DFT results

compound, symmetry, case, functional, result
Sr₆YGa(BO₃)₆, "R3̄, rhombohedral", temperature: 300, DFT-HSE06, "highest principal lattice thermal conductivity at room temperature from the Peierls–Boltzmann equation with the HSE06 hybrid functional 1.87 W/m·K; isotopically pure mean κ_L at room temperature (HSE06, BTE) 1.70 W/m·K; relative contribution of four-phonon processes to the scattering of heat-carrying modes at room temperature, from the Boltzmann transport equation with HSE06 15.5 %; κ-weighted median phonon MFP (HSE06, BTE, 300 K) 16.0 nm; HSE06 lattice thermal conductivity in the a direction at room temperature from the phonon BTE 1.60 W/m·K; HSE06 phonon thermal conductivity in the b direction at room temperature from Boltzmann transport theory 1.60 W/m·K"
spinel ZnGa₂O₄, -, -, DFT-HSE06, highest principal lattice thermal conductivity at room temperature from the Peierls–Boltzmann equation with the HSE06 hybrid functional 23.29 W/m·K